Computed values

When Ba2SiO4 (space group Fddd) (on the lattice of Sr2SiO4) is calculated with r²SCAN, the low-frequency dielectric constant is 8.4.
We ran r²SCAN+D3(BJ) on Cs2HfCl2I4 (space group C2/m) and found that its low-frequency dielectric constant is 8.1.
We ran GGA-PBEsol on Be2Hg2Se3S (space group Pm) (remark: doubtful) and found that its low-frequency dielectric constant is 14.2.
We ran GGA-PBEsol on SrMgF4 (space group I4_1/a) and found that its low-frequency dielectric constant is 11.1.